Calculated properties

When O_i in amorphous InGaZnO₄ generated with a cooling rate of 3 K/ps (at a site where it rests at charge 0 as a peroxide ion, with O bonded to Ga at 1.89 Å, In at 2.19 Å, and O bonded to Zn at 1.96 Å, In at 2.25 Å, Ga at 2.33 Å, Fermi level at the conduction band minimum, against ½O2) is calculated with HSE06 (relaxed in HSE06) (remark: a learned potential made the glass; not checked against measurements, and a related check on crystals missed; one site in one model), the formation energy (charge 0) is 1.03 eV, the formation energy (charge -1) is 0.18 eV and the formation energy (charge -2) is -1.40 eV.
When iron in an interstitial position (Feᵢ) in ScAl₇N₈ in Cm (an ordered alloy) is calculated with r2SCAN meta-GGA (remark: a lower state may be missing), the local moment on the Fe atom (charge +1, in its PAW sphere) is 2.72 μB, the local moment on the Fe atom (charge 0, in its PAW sphere) is 1.96 μB and the local moment on the Fe atom (charge -1, in its PAW sphere) is 1.32 μB.
When the vacancy-vacancy pair (V_O–V_Ti) in rutile titania in P4₂/mnm (charge -1, spin 1/2, about C1 symmetry, nucleus: O with 2 Ti at 1.98 to 2.01 Å, with the most spin) is calculated with PBEsol on HSE06 geometries (remark: this charge is never the stable one), the isotropic ¹⁷O hyperfine coupling a is -21.2 MHz, the axial ¹⁷O hyperfine coupling b (A∥ = a + 2b) is -92.0 MHz, the quadrupole coupling eQVzz/h of ¹⁷O is -9.71 MHz and the net spin on the atom (in its Voronoi cell) is 0.647 electrons.
When wurtzite AlN co-doped with Mg (16.7% of cation sites) and Zr (16.7% of cation sites) ((0001) film at +3% biaxial strain, one quasi-random Al32Mg8Zr8N48 cell) is calculated with r²SCAN+rVV10 (remark: not checked against measurements), the longitudinal sound speed along c at open circuit is 8.23 km/s.
We ran RPBE ΔSCF on r²SCAN+rVV10 geometries on a surface Ru atom (bonded to 6 Al and 4 Ru, and to C of the adsorbate; 0.1 Å above the adsorbate-free surface's top heavy atom; one of 2 alike) beside reacted ZnMe2 (split into CH3Zn (on Ru) and CH3 (on Al and Ru)) on bare RuAl(110) (coverage 1.00 per nm²) (remark: its lab check passed, but had no case like this; other products may be lower) and found that its core-level Ru 3d5/2 binding-energy shift (relative to the substrate's own line) is 0.09 eV.
When near-interfacial V_O defect with one F atom added, a-Al₂O₃ on a-In₃GaZn₂O₈ (0.4 Å into the amorphous Al2O3 from interface 2) is calculated with HISS (remark: one site in one model; includes a wider rearrangement of the stack; not checked against measurements), the binding energy (positive if bound) relative to a free F atom (charge +1 before and after) is 6.65 eV.
We ran ωB97M-V/SMD//B3LYP-D4 on the aqueous cleavage of the Si-N bond of Si(NH2)3-NHSiH3 (a cluster model of silicon nitride) by water (helped by H2SO4) (3 further explicit waters, etchant at 1 mol/L, its parts already together, associative path) (remark: this method missed its lab check) and found that its electronic energy of the seventh transition state relative to the separated reactants (Si-N breaks) is -192.1 kJ/mol and its electronic energy of the product complex relative to the separated reactants is -210.1 kJ/mol.
We ran optB88-vdW//rev-vdW-DF2 on the reaction 2 RuCl2(CO)3(g) + 13/3 SiH3N(CH3)2(g) → Ru2Si3(s) + 4/3 SiHCl3(g) + 13/3 CH3NCH2(g) + 6 CO(g) + 8 H2(g) (remark: this method missed its lab check, putting depositions too far uphill) and found that its electronic reaction energy is 4.51 eV, its reaction free energy with each gas at 1 bar (200 °C) is -4.82 eV, its reaction free energy with each gas at 1 bar (300 °C) is -6.48 eV and its reaction free energy with each gas at 1 bar (400 °C) is -8.15 eV.
We ran rev-vdW-DF2//r²SCAN+rVV10 on the reaction HCOOH → CH2O2(CH3)* (in which the surface's Si-C bond parts, with what it took from the surface in brackets) on methylated amorphous SiO₂ with 2.8 Si-CH₃/nm² and 1.4 OH/nm² (model of SiOCH) (1.45 nm² cell) (remark: not checked against measurements; one patch of a glass that a learned potential made; the slab may have a lower form) and found that its reaction energy (from the separated reactants to the adsorbed products) is -1.00 eV.
We ran LAK + Landauer transport on the Σ33 (441)[1-10] symmetric tilt grain boundary in fcc Ir (remark: the same calculation in r2SCAN missed its lab check; may include another fault beside the boundary) and found that its specific resistance is 0.676 fΩ m², its mean electron reflection probability is 57.1 % and its Landauer conductance per area is 0.8442 ×10¹⁵ S/m².
When gaseous Ru(vtms)(CO)4 (vtms: vinyltrimethylsilane) is calculated with ωB97M-V//PBE0-D3(BJ), the ground-state spin multiplicity is 1.
We ran transition-state theory on optB88-vdW//r²SCAN+rVV10 on tetrakis(ethylmethylamido)hafnium adsorbed on a full inhibitor layer of acetic acid (bound by AcOH → C2H3O2* + ½ H2; 7.6 per nm²), less one molecule per cell, on bare (0001) face of ruthenium (1.57 nm² cell, gas at 10 Pa) (remark: not checked against measurements; with estimated vibrations) and found that its log10 of the equilibrium fractional coverage by the intact molecule, ignoring reactions (250 °C) is -8.4.